Simulation summary

decomposition of surface-bound NH3 to surface-bound NH2 and hydrogen adatom on Co(0001) | harmonic transition-state theory on RPBE//rev-vdW-DF2 | log10 of the forward rate constant in s⁻¹ at 200 °C: 0.1 | log10 of the forward rate constant in s⁻¹ at 300 °C: 2.3 | log10 of the forward rate constant in s⁻¹ at 400 °C: 3.8 | log10(k_rev/s⁻¹) at 300 °C, per site at unit coverages: 3.0 | log10 of the reactive sticking coefficient at 300 °C: -10.3
neutral Ca atom interacting with a neutral Tc atom in vacuum, lowest electronic state located, positive if the negative end points away from Tc | scalar-relativistic r²SCAN | dipole moment at R = 2 Å: -4.28 D | dipole moment at R = 2.2 Å: -3.29 D